## low-density a-InGaZnO₄ model with ρ = 5.24 g·cm⁻³, Zn atom (neighbours O at 1.91, 1.98 and 2.06 Å; nearest metal Ga at 2.83 Å; 2.35 Å from the defect) at an O vacancy holding one H (charge 0; as H on metal; the missing O was bonded to 2 In and 2 Zn; nearest metals In at 2.1 Å, Zn at 2.4 Å, In at 2.4 Å, Zn at 2.6 Å and Ga at 4.1 Å)
LAK on r2SCAN geometries results
remark: a learned potential made the glass; this form is never the stable one in HSE06
s-projected atomic spin population (PAW sphere): 0.015 electrons
on-site p spin magnetisation within the PAW radius: 0.024 electrons
spin-up minus spin-down d occupation in the atom's PAW sphere: 0.015 electrons